DFT results

α-Al<sub>2</sub>O<sub>3</sub>, Cr<sub>Al</sub>, charge +2, spin 1/2, about C1 symmetry, nucleus: Cr with 6 O at 1.68 to 1.98 Å, part of the defect and with the most spin by r²SCAN on HSE06 geometries (remark: transition-metal guests' couplings missed their lab check; the orbital term is left out, and may be large; in a test radical the isotropic part was over 25% off the all-electron value) → axial part (A∥ − A<sub>iso</sub>)/2 of the ⁵³Cr hyperfine tensor 23.7 MHz